Formula; Space group; System; Theory; Remark; Result
Ga₂InAg; P4/mmm; neutral Ag-on-In antisite, pure-element reservoirs, 32-atom supercell; BLYP; doubtful: it includes the strain energy of another functional's geometry; formation energy -0.36 eV
SnAuCu₆; P-6m2; -; r²SCAN; -; volume 13.5 Å³/atom